HSE06 on r²SCAN geometries predicts that an In atom (neighbours O at 2.08, 2.11, 2.13, 2.25, 2.31 and 2.35 Å; nearest metal Ga at 3.00 Å; 6.2 Å from the defect) at an O vacancy holding one H (charge 0; as H on metal; the missing O was bonded to 1 In, 2 Ga and 1 Zn; nearest metals Ga at 1.8 Å, Ga at 2.2 Å, In at 2.4 Å, Zn at 2.9 Å and Ga at 3.6 Å) in amorphous phase of In-Ga-Zn-O with 2:3:1 cation stoichiometry (remark: not checked against measurements; a learned potential made the glass; it may ionize in a larger cell; this method's Ga and In couplings were 30 to 70% too small in two measured radicals; the isotropic part lacks core polarization; this form is never the stable one in HSE06) has a ¹¹⁵In Fermi contact hyperfine coupling of 101 MHz, a ¹¹⁵In A-tensor principal value (smallest by absolute value) of 100 MHz, a second-strongest principal hyperfine coupling to the indium-115 nucleus of 100 MHz and a principal ¹¹⁵In hyperfine coupling constant of greatest magnitude of 103 MHz.

r2SCAN meta-GGA gives an In atom (neighbours O at 2.03, 2.13, 2.15, 2.20 and 2.21 Å; nearest metal Ga at 2.96 Å; 4.95 Å from the defect) at an O vacancy holding one H (charge 0; as H on metal; the missing O was bonded to 1 In, 1 Ga and 1 Zn; nearest metals Ga at 2.1 Å, Zn at 2.2 Å, In at 2.5 Å, Zn at 3.0 Å and Zn at 3.5 Å) in amorphous phase of In-Ga-Zn-O with 4:2:3 cation stoichiometry (remark: not checked against measurements; a learned potential made the glass; it may ionize in a larger cell; this method's Ga and In couplings were 30 to 70% too small in two measured radicals; the isotropic part lacks core polarization; this form is never the stable one in HSE06) a ¹¹⁵In Fermi contact hyperfine coupling of 195 MHz, a ¹¹⁵In A-tensor principal value (smallest by absolute value) of 185 MHz, a second-strongest principal hyperfine coupling to the indium-115 nucleus of 186 MHz and a principal ¹¹⁵In hyperfine coupling constant of greatest magnitude of 214 MHz.

LAK on r²SCAN geometries gives an In atom (neighbours O at 2.09, 2.11, 2.13, 2.18 and 2.23 Å; nearest metal Zn at 2.97 Å; 2.16 Å from the defect) at an O vacancy with one H 2.5 Å away (charge 0; as H on metal; the missing O was bonded to 3 In; the metals nearest to the vacant site are In at 2.1 Å, In at 2.1 Å, In at 2.2 Å, Zn at 2.9 Å and Ga at 3.5 Å) in a-InGaZnO4 (cooling rate 3 K/ps) (remark: not checked against measurements; a learned potential made the glass; it may ionize in a larger cell; the isotropic part lacks core polarization; this form is never the stable one in HSE06) a ¹¹⁵In Fermi contact hyperfine coupling of 840 MHz, a ¹¹⁵In A-tensor principal value (smallest by absolute value) of 804 MHz, a second-strongest principal hyperfine coupling to the indium-115 nucleus of 805 MHz and a principal ¹¹⁵In hyperfine coupling constant of greatest magnitude of 910 MHz.

HSE06 on r²SCAN geometries predicts that an In atom (neighbours O at 2.09, 2.14, 2.15, 2.25 and 2.33 Å; nearest metal Zn at 3.09 Å; 2.21 Å from the defect) at an O vacancy with one H 3.1 Å away (charge 0; as H on metal; the missing O was bonded to 3 In and 1 Zn; the metals nearest to the vacant site are In at 1.8 Å, In at 2.2 Å, In at 2.2 Å, In at 3.4 Å and In at 3.5 Å) in amorphous InZnO_x (In/Zn = 2/1) (remark: not checked against measurements; a learned potential made the glass; the structure isn't a minimum in HSE06; this method's Ga and In couplings were 30 to 70% too small in two measured radicals; the isotropic part lacks core polarization; this form is never the stable one in HSE06) has a ¹¹⁵In Fermi contact hyperfine coupling of 200 MHz, a ¹¹⁵In A-tensor principal value (smallest by absolute value) of 188 MHz, a second-strongest principal hyperfine coupling to the indium-115 nucleus of 190 MHz and a principal ¹¹⁵In hyperfine coupling constant of greatest magnitude of 222 MHz.

HSE06 on r²SCAN geometries gives an In atom (neighbours O at 2.07, 2.13, 2.15, 2.16 and 2.36 Å; nearest metal Zn at 3.03 Å; 4.94 Å from the defect) at an O vacancy (charge +1; the missing O was bonded to 4 Zn; nearest metals Zn at 1.8 Å, Zn at 2.1 Å, Zn at 3.1 Å, Zn at 3.2 Å and In at 3.4 Å) in amorphous In-Ga-Zn oxide (In:Ga:Zn = 1:1:4) (remark: not checked against measurements; a learned potential made the glass; it may ionize in a larger cell; this method's Ga and In couplings were 30 to 70% too small in two measured radicals; the isotropic part lacks core polarization; this form is never the stable one in HSE06) a ¹¹⁵In Fermi contact hyperfine coupling of 106 MHz, a ¹¹⁵In A-tensor principal value (smallest by absolute value) of 104 MHz, a second-strongest principal hyperfine coupling to the indium-115 nucleus of 105 MHz and a principal ¹¹⁵In hyperfine coupling constant of greatest magnitude of 109 MHz.